Compound  Symmetry  Case  Functional  Remark  Result
Si  Fd-3m  recoiling Si atom, bonded to 4 Si, 144-atom cell at 0 K, kicked along [1 0.47 0.85], 16° from pointing at a bonded neighbour, on a line that passes 0.7 Å from the Si atom 2.3 Å ahead, one trajectory after a recoil of 14.3 eV  r2SCAN molecular dynamics  -  time to peak potential energy 91.3 fs; displacement of the primary knock-on atom from its lattice site at maximum potential energy 1.68 Å; minimum Si–Si distance reached in the cell 1.66 Å
the gas-phase dissociation NbEtCl4⁺ → NbCl4⁺ + C2H5  -  -  ωB97M-V//ωB97X-D3(BJ)  not checked against measurements  ΔE of dissociation at 0 K 0.66 eV